{"compound": "HfAgZnIn", "space_group": "P4mm", "method": "DFT-PBEsol", "single-crystal elastic constant C13 [GPa]": 90.27, "single-crystal elastic constant C33 [GPa]": 137.4, "single-crystal elastic constant C44 [GPa]": 58.98, "Hill-averaged Poisson ratio": 0.323, "longitudinal sound velocity vl (polycrystalline) [km s⁻¹]": 3.919, "shear sound speed (polycrystalline) [km s⁻¹]": 2.004}
{"compound": "ScGeTe₃", "space_group": "P3̄1m", "method": "HSE06+D3(BJ)", "lowest zone-centre optic mode frequency (negative when imaginary) [cm⁻¹]": 58.00}